Computed values

Crystal & Space group & System & Method & Median free path (heat carriers) [nm] & Median speed (heat carriers) [km/s] & Median lifetime (heat carriers) [ps] \\
\hline
AcBr$_3$ & P6$_3$/m, No. 176 & temp. 600 K & r2SCAN+rVV10 & 8.6 & 1.5 & 4.7 \\
ReAlGe & I4mm & at 300 K & r²SCAN & 58 & 3.0 & 19 \\
MgP$_2$ & P4$_3$2$_1$2, No. 96 & temp. 600 K & r²SCAN & 59 & 3.1 & 16 \\
Ca3AsCl3 & Pm-3m & at 600 K & r2SCAN+rVV10 & 8.1 & 2.7 & 2.9 \\
CdSiAsP & I2$_1$2$_1$2$_1$, No. 24 & temp. 600 K & r²SCAN & 130 & 2.5 & 38 \\
Ni5O6 & C2/m & at 300 K & r2SCAN+U & 49 & 3.6 & 12 \\
La$_2$GaAlO$_6$ & C2/m, No. 12 & temp. 300 K & r²SCAN & 9.9 & 3.2 & 3.8 \\
MgSn$_2$O$_3$ & Pnma, No. 62 & temp. 600 K & r²SCAN & 9.7 & 2.1 & 4.4 \\
theta-Al$_2$O$_3$ & - & temp. 600 K & r²SCAN & 16 & 5.2 & 2.9 \\
GaRhSe$_3$ & Pnma, No. 62 & temp. 300 K & r2SCAN+rVV10 & 73 & 1.9 & 35 \\
Sr$_3$Mn$_2$O$_6$ & I4/mmm, No. 139 & temp. 600 K & r2SCAN+U & 9.0 & 3.4 & 2.8 \\
Ca$_2$Al$_2$SiO$_7$ & P2$_1$, No. 4 & temp. 300 K & r²SCAN & 4.1 & 3.1 & 1.3 \\